{"formula": "InPtSr", "case": "(001) film, about 14 Å thick (on the ordered crystal's own axes), with Ni for the outermost Pt", "xc": "r²SCAN", "DOS within ~0.2 eV of EF [states/eV per atom]": 0.510}